Simulation summary

Na2F (#164) by PBE => volume 20.2 Å³/atom
MoN (molybdenum mononitride) (#186) by PBE (remark: without LO-TO splitting) => highest zone-center phonon 707 cm-1
Sn2LaRbS6 (#123) by PBE => density of states within about 0.2 eV of the Fermi level 0.169 states/eV per atom
NbTi2Hf3N6 (#38) by PET-OMat-S (machine-learned potential) => formation energy -1.61 eV/atom
Bi4S3Te3 (#160) by PBE+D3(BJ) => lattice constant a 4.187 Å, lattice constant c 57.68 Å, density 7.479 g/cm³, mean distance to the nearest neighbour 2.953 Å, shortest distance from S to its first shell of neighbours 2.774 Å, longest distance from S to its first shell of neighbours 3.005 Å
Se (selenium) (#221), +1.2% (001) biaxial strain by PBEsol => density 5.949 g/cm³, mean distance to the nearest neighbour 2.774 Å, shortest distance from Se to its first shell of neighbours 2.774 Å, longest distance from Se to its first shell of neighbours 2.819 Å, strain normal to the (001) plane -0.430 % [experimental value: unstrained Se (α, blue, hexagonal, P3121): density 4.79 g/cm³ (293 K)]
Ni3Pd (#65), -3.6% (100) biaxial strain by PBEsol => longest distance from Pd to its first shell of neighbours 2.632 Å, strain normal to the (100) plane 3.860 %
HgGeBr5Cl, sheet by HSE06@PBE => calculated smallest direct gap 2.547 eV
HfO2 (hafnia), ultrathin sheet, biaxially strained in plane by +2.4% by PBE => energy relative to the unstrained cell 20.74 meV/atom, mean in-plane stress, positive in tension 4.493 N/m
Cr4Zr4Si5P2 (#139) by PBE => formation energy -0.71 eV/atom
Ga2PCl (#187) by r2SCAN => calculated smallest direct gap 1.133 eV
rhombohedral BTO, (0001) biaxial strain, ε∥ = +2%, ε⊥ = 0 by PBE => mean distance to the nearest neighbour 2.054 Å, shortest distance from Ti to its first shell of neighbours 1.865 Å, longest distance from Ti to its first shell of neighbours 1.865 Å